DFT results

PBEsol run on VMoPt14 (P4/mmm) finished: D(E) averaged from about 0.4 eV below to about 0.4 eV above EF = 1.012 states/eV per atom, DOS spin polarization near EF = 4.19 %, maximum atom-resolved spin moment = 0.319 μ_B
BLYP run on TiHf5Zr3 (P-62m) (remark: doubtful: it includes the strain energy of another functional's geometry) finished: alloy formation enthalpy from the P6/mmm parent compounds TiZr8 and TiHf8 = -12.55 meV per atom
HSE06 run on YNi2Sb2, (100) film, about 9 Å thick (on the ordered crystal's own axes), with Cu for the outermost Ni finished: vacuum work function = 4.32 eV
r2SCAN run on BaSrCu2Si2, (11-20) film, about 8 Å thick, with Cs for the outermost Ba finished: D(E) averaged from about 0.2 eV below to about 0.2 eV above EF = 0.802 states/eV per atom